Formula, Symmetry, Functional, Remark, Result, experimental value
CeYN₂, "R-3m, No. 166", r2SCAN, -, shortest Y–N distance 2.48 Å; shortest Ce–N distance 2.51 Å, -
copper oxychloride (Cu₂(OH)₃Cl), "C2/m, No. 12", HSE06, -, calculated band gap 3.19 eV, -
Cu3Bi, Pm-3m, r2SCAN, -, R(450 nm) 62 %; R(550 nm) 62 %; R(633 nm) 60 %; R(650 nm) 59 %, -
Tl₂PdI₄, "P4/mmm, No. 123", r2SCAN+rVV10, -, hole eff. mass (ab plane) 0.75 m0; effective mass of holes in the c direction 0.35 m0, -
ScMgAl4, F-43m, r2SCAN, -, unscreened intraband plasma energy 5.32 eV; energy of the lowest-lying plasmon 14.62 eV; localized surface plasmon resonance quality factor −ε1/ε2 at 633 nm 0.42; solar energy absorption of an opaque layer 31 %; T_lum (film thickness 10 nm) 19 %; average imaginary part of the interband relative permittivity (800–2500 nm) 54, -
C7H9AuN4S2, P-1, r2SCAN+rVV10 shifted to the HSE06 gap, -, "E_onset (direct absorption, α = 1/μm) 3.85 eV; calculated absorption edge offset above Eg 0.33 eV; E_onset (direct absorption, α = 10/μm) 3.99 eV; α_direct at λ = 589 nm 0.00 per μm; theoretical maximum power conversion efficiency of a 0.5 μm thick solar cell from direct absorption 0.2 %", -
ferrous metasilicate (FeSiO₃), "C2/c, No. 15", r2SCAN+U, -, bulk modulus B0 83 GPa, "bulk modulus = 113 GPa (clinoferrosilite, C2/c, single crystal, isothermal, third-order Birch-Murnaghan fit, high-pressure phase extrapolated to zero pressure, high-pressure single-crystal XRD)"
La₆PtGa₂, "P-62m, No. 189", r2SCAN, -, unscreened intraband plasma energy 1.78 eV; energy of the lowest-lying plasmon 11.25 eV; localized surface plasmon resonance quality factor −ε1/ε2 at 633 nm 0.37; solar energy absorption of an opaque layer 36 %; T_lum (film thickness 10 nm) 24 %; width of the hyperbolic region 0.00 eV, -
LaPd₂Ga₂, "P4/nmm, No. 129", r2SCAN, elastically unstable, theoretical density 8.32 g/cc, -
Ba₂AuZn₅, "Cmcm, No. 63", r2SCAN, -, lightness in the CIE L*a*b* color space 85; a* coordinate in CIELAB color space -1; colour coordinate b* 10; chroma (C*ab) 10, -
SrMnCl₆, "C2/c, No. 15", r2SCAN+U+rVV10, -, μ_Mn 3.15 μ_B, -
MgPd₆Cu₂, "P4₂/mnm, No. 136", r2SCAN, -, N_4d(EF) of Pd in states/(eV·Pd atom) 0.73; N_3d(EF) of Cu in states/(eV·Cu atom) 0.26, -
RaEuCuFeO₅, "P4mm, No. 99", r2SCAN+U, -, heat of formation -2.25 eV atom⁻¹, -
Ca₃In₂Sn₄, "C2/m, No. 12", r2SCAN, -, "unscreened intraband plasma energy 2.24 eV; minimum principal-axis bare plasma energy ħω_p,min 1.14 eV; energy of the lowest-lying plasmon 12.09 eV; solar energy absorption of an opaque layer 45 %; T_lum (film thickness 10 nm) 17 %; width of the hyperbolic region 0.00 eV", -
Cs₃Sc₂Cl₉, "R-3c, No. 167", r2SCAN+rVV10, -, ⟨V_Bader⟩(Cs) 36.3 Å^3; ⟨V_Bader⟩(Sc) 9.7 Å^3; ⟨V_Bader⟩(Cl) 31.2 Å^3, -
Eu₂AgGa₇, "P-4m2, No. 115", r2SCAN, -, calculated band gap 0.00 eV, -
La₂TiRh₃As₄, "P-4m2, No. 115", r2SCAN, -, small-sphere absorption in water over the 400–700 nm range 16 μm²/μm³; small-sphere absorption in water over the 700–1350 nm range 5.8 μm²/μm³, -
Pd₂AuSe₃, "P-3m1, No. 164", r2SCAN, -, electric field gradient Vzz at Se 12.5 ×10²¹ V/m²; quadrupole asymmetry parameter for selenium 0.60, -
La₂Ir₄AlGe₃, "P-4m2, No. 115", r2SCAN, -, rigidity modulus 47.5 GPa; Young's modulus 130 GPa; lateral contraction ratio ν 0.36; theoretical density 11.5 g/cc; bulk modulus under hydrostatic loading 158 GPa; elastic anisotropy index Aᵁ 0.43, -
C₁₂H₁₂Cl₂GaN, "P2₁, No. 4", r2SCAN+rVV10 shifted to the HSE06 gap, -, "RI at 589 nm (along b) 1.81; refractive index at 589 nm in a direction 4° from the a axis 1.83; n (λ = 589 nm, E nearly ⊥ ab) 1.92", -
Mn3Zr3S8, R-3m, r2SCAN, -, electric field gradient Vzz at Zr -1.91 ×10²¹ V/m²; quadrupole asymmetry parameter for zirconium 0.22; magnitude of the Zr quadrupole coupling constant 8.14 MHz; highest-frequency Zr NQR line 2.42 MHz, -
Ag₂Co₃(P₂O₇)₂, "P-1, No. 2", r2SCAN+U, -, O 2p orbital occupancy per atom 5.1; DOS-weighted average of E − E_VBM over occupied O 2p states -3.97 eV, -
FeNbTe₂, "P2₁/c, No. 14", r2SCAN+rVV10, -, total magnetic moment per atom 0.50 μ_B/atom, -
Cs₃PdCl₆, "P2₁/c, No. 14", r2SCAN+rVV10, -, total magnetic moment per atom 0.00 μ_B/atom, -
BeInCl₃, "C2/m, No. 12", r2SCAN+rVV10 shifted to the HSE06 gap, -, "n (λ = 589 nm, E at 13° to c) 1.98; refractive index at 589 nm in a direction 16° from the a axis 2.01; RI at 589 nm (along b) 2.02", -
Ba2YWO6, C2/m, r2SCAN+U, -, average electron effective mass 0.79 m0, -
K4U3ZrS8, R-3m, HSE06, -, calculated band gap 0.00 eV, -
Ra₂ZnPuO₆, "Fm-3m, No. 225", r2SCAN shifted to the HSE06 gap, -, "refractive index in the long-wavelength limit 2.17; clamped-ion dielectric permittivity ε(∞) 4.72; refractive index at 589 nm 2.25; E_onset (direct absorption, α = 1/μm) 2.75 eV; calculated absorption edge offset above Eg 0.07 eV; E_onset (direct absorption, α = 10/μm) 3.99 eV", -
Cs₅TcO₄Cl₂, "Amm2, No. 38", r2SCAN+rVV10, -, energy above the convex hull 80 meV atom⁻¹; atomization energy per atom 3.94 eV atom⁻¹; theoretical density 4.31 g/cc, -
Ta₂FePd, "P4/mmm, No. 123", r2SCAN, -, R(450 nm) 53 %; R(550 nm) 54 %; R(633 nm) 60 %; R(650 nm) 61 %, -
Sc4CTe2S, P2/m, r2SCAN, -, heat of formation -1.39 eV atom⁻¹, -
β-SbO2, C2/c, r2SCAN, -, 46 component of the elastic stiffness tensor in Voigt notation -8.0 GPa, -